First-principles data

Formula, Symmetry, Case, Method, Remark, Result
"Sn–O bond scission in Sn(OH)F2-OSn(OH)3, a molecular model of SnO2, via acidic hydrolysis with H3O⁺ in water", -, "3 extra explicit H2O, [etchant] = 1 M, hydrolysis pathway", ωB97M-V/SMD//B3LYP-D4, "this method missed its lab check; includes the metal's uptake of water; the metal may hold too few waters; forms with a further bridge, which can be much lower, were left out", Gibbs energy change ΔG for forming the prereaction complex from the separated reactants at 25 °C -136.8 kJ/mol; activation free energy ΔG‡ for breaking the Sn-O bond at 25 °C (referenced to infinitely separated reactants) -74.3 kJ/mol; Gibbs energy ΔG of the post-reactive complex relative to the reactants at infinite separation (25 °C) -98.0 kJ/mol
tetragonal GeO2, -, "niobium atom occupying a germanium lattice site (Nb_Ge), total magnetization (μB): 0 for q = +1, 1 for q = 0", HISS, "such barriers missed their lab check, and real ones can be far lower", "classical barrier to electron trapping by the defect in charge state +1, from configuration-coordinate curves 0.18 eV; Marcus barrier height for electron trapping at the defect with charge +1 0.18 eV; classical barrier for hole capture at charge state 0 (configuration-coordinate diagram) 1.74 eV; Eb (Marcus), hole capture, q = 0 1.65 eV"
baddeleyite (ZrO2), -, "titanium atom occupying a zirconium lattice site next to a lanthanum atom occupying a zirconium lattice site (Ti_Zr–La_Zr), charge 0, spin 1/2, about C1 symmetry, nucleus: O with 1 O at 2.16 Å and 3 Zr at 2.16 to 2.20 Å, with the most spin", r2SCAN on HSE06 geometries, "a lower, rearranged state exists", ¹⁷O CQ -8.74 MHz; Voronoi atomic spin population ρ 0.587 electrons
cubic BAs, -, "tungsten at an interstitial site (W_i), charge-neutral", r²SCAN, "rough, as a distortion around the defect is nearly unstable", W–B stretching force constant for the nearest B atom 7.5 eV/Å²; W–B stretching force constant for the 2nd to 4th nearest B atoms 7.5 eV/Å²; spring constant along the W–As axis for each of the 6 nearest As atoms 9.1 eV/Å²
SiO2/Si(001) (model 3), -, Si atom (bonded to 1 H at 1.51 Å and 3 Si at 2.35 Å; bonded to the added H; 5.0 Å into the Si from the interface) at a Si vacancy with added 3 H (charge -1; 3.3 Å into the Si from the interface) in a stack, HSE06 ΔSCF, atoms' shifts narrowly missed their lab check; one small model of the interface; the frozen core made Si's shifts 12% too large in test molecules, silicon 2p core-electron binding energy relative to its average inside the Si with the defect absent -0.49 eV
HfSiO4, I41/amd, "vacant oxygen site next to a boron atom occupying a silicon lattice site (Va_O–B_Si), charge +1, Cs symmetry, local vibrational mode: the 2nd highest of 3", RPBE at r2SCAN's lattice, "its lab check passed, but had no case like this; may lie within the host's longitudinal optical band", mode frequency (harmonic) 1164 1/cm
Ge, -, "nitrogen on a lattice site next to bismuth on a lattice site (N_Ge–Bi_Ge), at the measured lattice, charge 0, atom: Bi with 3 Ge at 2.69 to 2.70 Å and 1 N at 3.00 Å, part of the defect", PBEsol ΔSCF on r2SCAN geometries, "such values missed their lab check, which had only other elements; one k-point can split like atoms by about 0.3 eV; the frozen core may make Bi's shifts too large", Bi 4f core-level shift with respect to Bi_Ge in the +1 charge state -0.73 eV
"(0001) surface of fluorinated α-Al2O3, 10.2 F atoms/nm²", -, "ligand transfer F* + SiHCl(CH3)2 → H* + SiFCl(CH3)2, which hands H to a top Al atom (originally bonded to 2 O and 2 F), 1.37 nm^2 surface supercell", RPBE//r2SCAN+rVV10, not checked against measurements; the starting site has a lower form, "energy of the deepest well located, relative to the separated reactants 0.34 eV; energy change from the most tightly bound state found to the separated products -0.07 eV"
Zr substituting for Ni in amorphous Ni50Zr50, -, site-averaged, PBEsol on r2SCAN geometries, the same calculation in r2SCAN missed its lab check; a learned potential made the glass; only 1 site gave a value; sites were chosen for an easy hop of the host's atom, activation energy of the vacancy hop relative to that of Ni itself (difference in barriers minus vacancy binding) -0.47 eV
"Ga2O3(010) (β phase, bare surface)", -, "reaction GaCl3(NMe3)* + NMe3(g) → GaCl3(NMe3)2* at a top Ga atom (originally bonded to 3 O), 1.37 nm^2 surface supercell", ωB97M-V//r2SCAN+rVV10, "not checked against measurements; a state may be metastable; the surface is metastable, as it has a lower form", reaction energy of the ligand's uptake -0.29 eV
gaseous TiCl3(dmp), -, name: trichloro(3-dimethylaminopropyl)titanium, binary-encounter-Bethe (BEB) theory on G0W0 levels//ωB97X-D3(BJ), not checked against measurements, Maxwellian-averaged ionization rate coefficient at an electron temperature of 2 eV 6.7e-16 m³/s; Maxwellian-averaged ionization rate coefficient at an electron temperature of 3 eV 6e-15 m³/s; Maxwellian-averaged ionization rate coefficient at an electron temperature of 5 eV 4.1e-14 m³/s; Maxwellian-averaged ionization rate coefficient at an electron temperature of 10 eV 2.2e-13 m³/s
"amorphous mixed oxide of indium, gallium and zinc in the atomic proportions 2:1:2", -, "O atom (bonded to 2 In, 1 Ga and 1 Zn; 3.35 Å from the defect) at interstitial H (charge -1; as a hydroxyl; nearest metals Ga at 2.3 Å, Ga at 2.5 Å, Ga at 2.6 Å, Zn at 2.6 Å and In at 2.6 Å)", r²SCAN, "such values missed their lab check; a learned potential made the glass; metals trap two of the electrons, and in HSE06 such forms are almost never as stable as charge +1; includes a lasting rearrangement of the glass", C_Q (e²qQ/h) of ¹⁷O -1.90 MHz; quadrupolar asymmetry parameter ηQ 0.55
ligand dissociation (Al(CH3CH(CH2)CH3)3Cl* → Al(CH3CH(CH2)CH3)2Cl* + CH3CH(CH2)CH3*) on the Al/Ru termination of RuAl(110), -, -, RPBE//rev-vdW-DF2, "a lower path, on which other bonds change too, may exist", barrier height from the adsorbed reactant to the transition state 0.69 eV
isolated Sb adatom on Rh(111), -, -, r2SCAN+rVV10, this method missed its lab check on barriers; the slab's magnetism may be an artefact, hopping diffusion barrier E_hop along the lowest-barrier direction 0.233 eV
SiCl4* dissociation to SiCl3* + Cl* on the (112) face of Si-terminated tetragonal MoSi2 carrying 2.4 (CH3)3CN per nm², -, cell cross-section 1.65 nm^2, RPBE//rev-vdW-DF2, "the barrier may be too high, as the path starts above the reactants' lowest state; the surface itself rearranges; the layer rearranges into a higher form than its reference, and a lower one may exist; the barrier may be too low, as DFT didn't follow the whole path; the reactant is unbound in this method, so this means little", barrier height from the adsorbed reactant to the transition state 1.86 eV
formation of SiHCl2* and H* from SiH2Cl2* on the Co/Si-terminated CoSi(100) slab at an initial coverage of 13.7 Si* per nm², -, cell cross-section 1.17 nm^2, harmonic transition-state theory on RPBE//rev-vdW-DF2, -, "log10 of the reverse rate constant in s⁻¹ at 300 °C, per site at unit coverages -2.4; log10 of the reactive uptake coefficient per gas-surface collision at T = 300 °C -10.5"